hydrogenated amorphous silicon, with 10% H (modelled as H12Si108), one Kr atom, at one cell's bottleneck, in a ring of 8 Si atoms, centred 2.17 Å from the nearest atom of the undisturbed glass, closest contact Kr to Si 2.82 Å
functional: transition-state theory on r2SCAN+rVV10
remark: not checked against measurements; a learned potential made the glass; bonds of the glass change; a lower path may be missing; uncertain by an order of magnitude or more; a real film may be far more permeable
log10 of that cell's dilute-gas permeability in mol/(m s Pa) at 25 °C: -107.9
log10 of that cell's dilute-gas permeability in mol/(m s Pa) at 200 °C: -73.4
log10 of that cell's dilute-gas permeability in mol/(m s Pa) at 400 °C: -55.9